InGaZnO4 in a low-density amorphous state at 5.53 g/cm³, Zn atom (bonded to 4 O; 3.29 Å from the defect) at interstitial H (charge +1; as a hydroxyl; nearest metals Ga at 2.3 Å, In at 2.8 Å, In at 2.9 Å, In at 3.2 Å and In at 3.3 Å) by HSE06 on r²SCAN geometries (remark: such values missed their lab check; a learned potential made the glass) => quadrupole coupling C_Q of ⁶⁷Zn -23.8 MHz
amorphous gallium-zinc oxide (1:1 Ga:Zn), Zn atom (bonded to 4 O; 2.62 Å from the defect) at interstitial H (charge -1; as H on metal; nearest metals Zn at 1.6 Å, Ga at 2.6 Å, Zn at 2.6 Å, Zn at 3.0 Å and Ga at 3.1 Å) by HSE06 on r²SCAN geometries (remark: such values missed their lab check; a learned potential made the glass; usually not the lowest form at this charge) => quadrupole coupling C_Q of ⁶⁷Zn 14.7 MHz
amorphous indium-zinc oxide (1:1 In:Zn), Zn atom (bonded to 5 O at 2.06 to 2.22 Å), quenched structure 2, no defects by r²SCAN with semicore states (remark: such values missed their lab check; a learned potential made the glass) => quadrupole coupling C_Q of ⁶⁷Zn 24.9 MHz
a-In–Ga–Zn–O with cation ratio In:Ga:Zn = 1:1:2, Zn atom (bonded to 4 O at 1.96 to 2.05 Å), quenched structure 5, no defects by LAK on r²SCAN geometries (remark: such values missed their lab check; a learned potential made the glass) => quadrupole coupling C_Q of ⁶⁷Zn 23.0 MHz
amorphous gallium-zinc oxide (1:5 Ga:Zn), Zn atom (bonded to 4 O; 3.80 Å from the defect) at interstitial H (charge -1; as a hydroxyl; nearest metals Zn at 2.4 Å, Zn at 2.4 Å, Zn at 2.4 Å, Ga at 2.9 Å and Zn at 2.9 Å) by LAK on r²SCAN geometries (remark: such values missed their lab check; a learned potential made the glass; metals trap two of the electrons, and in HSE06 such forms are almost never as stable as charge +1) => quadrupole coupling C_Q of ⁶⁷Zn 19.6 MHz
a-In–Ga–Zn–O with cation ratio In:Ga:Zn = 1:3:6, Zn atom (with a share of the trapped electrons; neighbours O at 1.96, 1.98 and 2.03 Å; nearest metal Ga at 2.52 Å; 1.53 Å from the defect) at an O vacancy (charge 0; the missing O was bonded to 1 Ga and 3 Zn; nearest metals Zn at 1.5 Å, Ga at 1.5 Å, Zn at 2.0 Å, Zn at 2.3 Å and Zn at 3.4 Å) by HSE06 on r²SCAN geometries (remark: such values missed their lab check; a learned potential made the glass) => quadrupole coupling C_Q of ⁶⁷Zn 14.9 MHz, field-gradient asymmetry η 0.30
amorphous indium-zinc oxide (1:2 In:Zn), Zn atom (bonded to 5 O; 2.15 Å from the defect) at an O vacancy (charge 0; the missing O was bonded to 2 In and 3 Zn; nearest metals Zn at 2.0 Å, In at 2.0 Å, Zn at 2.1 Å, In at 2.2 Å and Zn at 2.5 Å) by HSE06 on r²SCAN geometries (remark: such values missed their lab check; a learned potential made the glass; it may ionize in a larger cell) => quadrupole coupling C_Q of ⁶⁷Zn -15.9 MHz
a-In–Ga–Zn–O with cation ratio In:Ga:Zn = 1:2:1, Zn atom (bonded to 4 O; 3.58 Å from the defect) at interstitial H (charge -1; as a hydroxyl; nearest metals Ga at 2.5 Å, Ga at 2.6 Å, Ga at 2.6 Å, In at 2.7 Å and Ga at 3.4 Å) by r2SCAN meta-GGA (remark: such values missed their lab check; a learned potential made the glass; metals trap two of the electrons, and in HSE06 such forms are almost never as stable as charge +1; includes a lasting rearrangement of the glass) => quadrupole coupling C_Q of ⁶⁷Zn 18.0 MHz, field-gradient asymmetry η 0.46